Simulation summary

R-3m BaGeF6(10-10) on Pbca HfO2(010) by r2SCAN+rVV10 with HSE06 band edges => VBM of BaGeF6 relative to HfO2 -2.57 eV, CBM of BaGeF6 relative to HfO2 -0.0288 eV
ML tin selenide/bismuth(0001) by r2SCAN+rVV10 => energy per unit area to separate the interface into unrelaxed slabs 0.384 J/m^2, vertical distance between the monolayer and the surface 3.16 Å, contact work function 4.06 eV, vacuum-level shift ΔE_vac upon sheet adsorption 0.0696 eV
cubic gallium arsenide (110) on an orthorhombic strontium zirconate (001) substrate by r2SCAN+rVV10 with HSE06 band edges => VBM of GaAs relative to SrZrO3 3.69 eV, CBM of GaAs relative to SrZrO3 -0.311 eV
Zr3In5Te2 (No. 139), partner: SrTiO3(001) by r2SCAN+rVV10 => r2SCAN+rVV10 work of adhesion to SrTiO3(001) 0.55 J/m^2, adhesion-to-cohesion ratio for contact with SrTiO3(001) at the r²SCAN-rVV10 level 0.45
cubic potassium bromide (100) on a cubic cadmium telluride (100) substrate by r2SCAN+rVV10 with HSE06 band edges => VBM of KBr relative to CdTe -2.38 eV, CBM of KBr relative to CdTe 1.84 eV
I41/amd Mo2N(101) on Fm-3m CdF2(111) by r2SCAN+rVV10 (remark: this method failed a lab check: work of separation) => work of interfacial separation 1.73 J/m^2
ScCuSn (No. 186) by r2SCAN+rVV10 => density 6.67 g/cc, energy relative to competing phases 12 meV/atom, cohesion energy 4.55 eV per atom, density of states at the Fermi energy 0.15 per eV per atom
Fm-3m Ag(111) on P-3m1 Ba5Nb4O15(0001) by r2SCAN+rVV10 => shortest distance across the interface 2.85 Å, dipole potential step across the interface 2.10 eV